Calculated properties

compound & system & functional & lowest directional lattice thermal conductivity at 300 K from the Boltzmann transport equation with HSE06 [W/m·K] & HSE06 mean relative line width of the phonon modes at 300 K from the Peierls-Boltzmann equation [%] & HSE06 BTE fraction of phonon thermal conductivity arising from intermode tunneling at 300 K [%] \\
\hline
beta-aluminum titanate & temperature: 300 & Boltzmann equation in the hybrid HSE06 & 10.35 & 2.78 & 7.71 \\